Calculated properties

Compound, Symmetry, System, Method, Remark, Result
Ga2STe2, "Cc, No. 9", -, r²SCAN, -, unit-cell parameter a 12.29 Å; b-axis length 6.990 Å; unit-cell parameter c 7.955 Å; density 4.829 g/cm^3; average nearest-neighbor distance 2.397 Å; angle β between the conventional lattice vectors a and c 120.8 degrees
Mn2AsPSe8, P-1, -, r2SCAN+SOC, -, density of states N(E) averaged over approximately EF ± 0.4 eV 0.284 states/eV per atom; highest spin moment of any atom 3.101 μB; largest magnitude of the atomic orbital moment μL 0.023 μB
AgTaO3, C2/m, -, HSE, -, calculated bandgap energy 3.3 eV
CaYSe2, "R-3m, No. 166", -, HSE12s+SOC, -, calculated bandgap energy 0.0 eV
InAl3Ga2N6, Cm, +3% biaxial strain in the (001) plane, GGA-PBEsol, -, atomic volume 12 Å^3/atom
AgMg2GaTe4, "I-42m, No. 121", -, r²SCAN, -, effective mass of electrons 0.17 m_e
Al6P5As, "P3m1, No. 156", at 0.5 GPa, GFN1-xTB (tight binding), -, atomic volume 21 Å^3/atom
Ti2Ir, "I4/mmm, No. 139", -, GGA-PBEsol, -, electron-phonon resistivity at 300 K 9 μΩ-cm
LuNi2Si2, "I4/mmm, No. 139", "+2% uniaxial strain along [100], other dimensions held", HSE, -, calculated bandgap energy 0.0 eV
PtAgZn6, "P-6m2, No. 187", -, HSE, -, calculated bandgap energy 0.0 eV
Y2GaCu3O6, C2/m, -, MACE-MPA-0 (machine-learned potential), -, B0 116 GPa
ZnLaAg2, R-3m, on the lattice of MgLaAg2, GGA-PBEsol, without LO-TO splitting, highest-frequency Γ mode without LO–TO splitting 139 cm⁻¹